At the TASK on r2SCAN+rVV10 geometries level, a capacitor at V = 0 (film: wurtzite Al0.67Sc0.33N (0001), both electrodes: TiN (111) with Ti termination) (8 cation planes thick, ordered alloy with zigzag chains of the rarer cation, rock-salt TiN strained to fit the film, abrupt single-domain model, with 2/3 N added for each outermost cation at its top interface, polarized away from the top interface) (remark: not checked against measurements; the electrode is strained by up to 5.6%; an electrode reconstructed) shows an E_⊥ in the film (normal to the film plane, negative if opposing P) of -0.9 MV/cm.
According to LDA on r2SCAN+rVV10 geometries, a wurtzite AlN(0001) film sandwiched between two Mo(110) electrodes under short-circuit boundary conditions (6 cation planes thick, bcc Mo strained to fit the film, abrupt single-domain model) (remark: not checked against measurements; the film is so thin that its interfaces distort its middle) has an E_⊥ in the film (normal to the film plane, negative if opposing P) of 4.8 MV/cm.
At the PBEsol on r2SCAN+rVV10 geometries level, a short-circuited MoN(0001)/Hf0.5Zr0.5O2(111)/MoN(0001) capacitor with a polar Pca2_1 film and N-terminated electrodes (6 cation planes thick, ordered alloy, NiAs-type MoN strained to fit the film, abrupt single-domain model, polarization counted from cubic fluorite) (remark: not checked against measurements; the electrode is strained by up to 5.4%; an electrode reconstructed) shows an E_⊥ in the film (normal to the film plane, negative if opposing P) of -1.5 MV/cm.
At the RPBE on r2SCAN+rVV10 geometries level, a polar tetragonal (P4mm) BaTiO3(001) slab between the (001) faces of two short-circuited iridium electrodes (16 cation planes thick, ending in TiO2 below and BaO above, fcc Ir strained to fit the film, abrupt single-domain model, polarized toward the top interface) (remark: not checked against measurements) shows an E_⊥ in the film (normal to the film plane, negative if opposing P) of 1.5 MV/cm.
At the RPBE on r2SCAN+rVV10 geometries level, a short-circuited TaC(111)/Hf0.5Zr0.5O2(001)/TaC(111) capacitor with a polar Pca2_1 film and C-terminated electrodes (8 cation planes thick, ordered alloy, rock-salt TaC strained to fit the film, single domain, polarization counted from cubic fluorite) (remark: not checked against measurements; an electrode reconstructed; an interface reacted) shows an E_⊥ in the film (normal to the film plane, negative if opposing P) of 1.1 MV/cm.
According to PBEsol on r2SCAN+rVV10 geometries, a wurtzite Al0.67Sc0.33N(0001) capacitor with B-terminated TiB2(0001) electrodes under short-circuit boundary conditions (8 cation planes thick, ordered alloy with zigzag chains of the rarer cation, AlB2-type TiB2 strained to fit the film, abrupt single-domain model) (remark: not checked against measurements; the electrode is strained by up to 6.8%; an electrode reconstructed) has an E_⊥ in the film (normal to the film plane, negative if opposing P) of 7.4 MV/cm.
According to RPBE on r2SCAN+rVV10 geometries, a short-circuited TiN(111)/Hf0.5Zr0.5O2(001)/TiN(111) capacitor with a polar Pca2_1 film and Ti-terminated electrodes (8 cation planes thick, ordered alloy, at -1% biaxial strain, rock-salt TiN strained to fit the film, abrupt single-domain model, polarization counted from cubic fluorite) (remark: not checked against measurements) has an E_⊥ in the film (normal to the film plane, negative if opposing P) of -0.5 MV/cm.
According to LDA on r2SCAN+rVV10 geometries, a tetragonal PbTiO3(001) film (space group P4mm) between two short-circuited RuO2-terminated SrRuO3(001) electrodes (25 cation planes thick, ending in PbO, cubic perovskite SrRuO3 strained to fit the film, abrupt single-domain model) (remark: not checked against measurements; carriers spilled into the film in r2SCAN+rVV10, so barriers and fields reflect a pinned band edge, not the interface) has an E_⊥ in the film (normal to the film plane, negative if opposing P) of -2.4 MV/cm.